Simulation summary

Sc5Ga3 in P63/mcm, hexagonal
functional: DFT-r2SCAN
mean atoms-in-molecules (AIM) basin volume for Sc: 13.9 Å³
mean atoms-in-molecules (AIM) basin volume for Ga: 32.9 Å³